Calculated properties

Crystal; Space group; Case; Theory; Remark; Result
orthorhombic Fe6PdNi5; Cmmm; O_i (q = 0) defect, 36-atom cell; PBEsol; doubtful; total spin moment per cell 57.76 μB
triclinic CdIn2SeTe3; P1; Zr_In defect (site 1 of 2), 1 in 10; PBEsol; doubtful; "total spin moment per cell 0.252 μB; maximum site-projected spin moment 0.091 μB"
trigonal RbLiTeCl6; P312; v_Cl (q = 0) defect, 27-atom cell; r²SCAN+D4; -; "total spin moment per cell 1 μB; maximum site-projected spin moment 0.374 μB"
cubic CaGa2O4; Fd-3m; v_Ga (q = 0) defect, 28-atom cell; r²SCAN+D3(BJ); -; "total spin moment per cell 3 μB; maximum site-projected spin moment 0.486 μB"
trigonal Ru5Co; P-3m1; Ni_Co defect, 16.7% Ni; HSE06; doubtful; total spin moment per cell 12.4 μB
3R beta-CuCNS; R3m; Ti substituting for Cu, 1 in 16; PBEsol; -; "total spin moment per cell 3 μB; maximum site-projected spin moment 1.250 μB"
orthorhombic HMnOCl; Cmc21; v_Mn (q = 0) defect, 32-atom cell; LDA; -; "total spin moment per cell 5.034 μB; maximum site-projected spin moment 4.773 μB"
CsCdCl2Br; P4/mmm; S substituting for Cl, 1 in 12; PBEsol; -; "total spin moment per cell 1 μB; maximum site-projected spin moment 0.613 μB"
Rb2MnBr4; I4/mmm; S substituting for Br (next to 1 Mn), 1 in 16; SOGGA11; -; "total spin moment per cell 1 μB; maximum site-projected spin moment 4.418 μB"
γ-Ba4Ta2O9; P63/m; Ca_Ta defect, 1 in 4; PBEsol; -; "total spin moment per cell 3 μB; maximum site-projected spin moment 0.813 μB"
B2 CoFe; Pm-3m; Ru_Co defect, 1 in 16; PBEsol; doubtful; total spin moment per cell 71.47 μB
monoclinic NaZr2VF11; C2/m; Cl_F defect (site 4 of 5), 1 in 22; LDA; -; "total spin moment per cell 6 μB; maximum site-projected spin moment 2.623 μB"
KNa2SbCl6; R3; neutral K interstitial, 30-atom cell; PBEsol; -; "total spin moment per cell 1 μB; maximum site-projected spin moment 0.388 μB"
pyrite-type GeN2; -; Ag_Ge defect, 1 in 16; LDA+SOC; -; "total spin moment per cell 0.998 μB; maximum site-projected spin moment 0.273 μB; largest orbital moment magnitude on any atom 0.021 μB"
cubic ReSTe; F-43m; Ge_Re defect, 1 in 16; optB86b-vdW; doubtful: the moment doesn't fit the electron count, so bands are partly filled on this k-mesh; "total spin moment per cell 1.755 μB; maximum site-projected spin moment 0.440 μB"
sulphotsumoite (Bi3Te2S); -; Cd_Bi defect (next to 3 Bi), 1 in 18; LDA; doubtful; "total spin moment per cell 0.001 μB; maximum site-projected spin moment 0.000 μB"
monoclinic Cr2Si2O7; C2/m; Ni_Cr defect, 1 in 6; r²SCAN+rVV10; not the ground state; "total spin moment per cell 16 μB; maximum site-projected spin moment 2.499 μB"
tetragonal Cs5AgO2Te; P4/mmm; Te_Ag (q = 0) defect, 36-atom cell; r²SCAN+D4; -; "total spin moment per cell 1 μB; maximum site-projected spin moment 0.250 μB"
monoclinic ThSe2Cl2; C2/m; O_Cl defect, 1 in 12; rVV10; -; "total spin moment per cell 1 μB; maximum site-projected spin moment 0.085 μB"
ε-InSe; P-6m2; Au_Se defect (site 1 of 2), 1 in 16; r²SCAN+D3(BJ); doubtful: the moment doesn't fit the electron count, so bands are partly filled on this k-mesh; "total spin moment per cell 0.778 μB; maximum site-projected spin moment 0.087 μB"
cubic BeZn3S4; P-43m; Ga_Zn defect, 1 in 12; r2SCAN; -; "total spin moment per cell 1 μB; maximum site-projected spin moment 0.274 μB"
monoclinic Rb2ZrCl2I4; C2/m; Nb_Zr defect, 1 in 4; r2SCAN; -; "total spin moment per cell 1 μB; maximum site-projected spin moment 0.703 μB"
monoclinic SiO2; C2/m; Li_Si defect (site 1 of 2), 1 in 12; PBEsol; doubtful: it relaxed to a cell whose proportions differ from the given one's by over 8%; "total spin moment per cell 1 μB; maximum site-projected spin moment 0.328 μB"
tetragonal Fr2PtH2; I4/mmm; Co_Pt defect, 1 in 5; PBEsol; -; "total spin moment per cell 1 μB; maximum site-projected spin moment 1.027 μB"